Within transition-state theory on rev-vdW-DF2//r2SCAN+rVV10 (no better than guessing on published processes), the initial uptake of tricarbonyl(cycloheptatriene)molybdenum after the inhibitor bis(dimethylamino)dimethylsilane (100 Pa; a full layer wherever it stays) on clean molybdenum (110) versus OH-terminated amorphous SiO2 (4.1 OH/nm²) (precursor at 10 Pa) (remark: this method missed its lab check on sticking probabilities; first steps on ideal surfaces, not a film's selectivity; one patch of a glass that a learned potential made; the slab has a lower form; this approach missed its lab check on selectivity; uptake on Mo(110) is rough; uptake on SiO2 is rough) is found to have a log10 of the uptake rate on Mo(110) over that on SiO2 (150 °C) of 1.9 and a log10 of the uptake rate on Mo(110) over that on SiO2 (250 °C) of 1.1.